compound, space group, case, functional, remark, result
WMoSSe3, P2/m, "sheet, 1 layer", r2SCAN+rVV10, doubtful: it includes the strain energy of another functional's geometry, enthalpy of formation -0.7 eV/atom
Pt2CuAl, No. 123, "Ge on the Pt site, 1 of 16 replaced", HSE06 hybrid DFT, -, D(E) averaged from about 0.4 eV below to about 0.4 eV above EF 0.215 states/eV per atom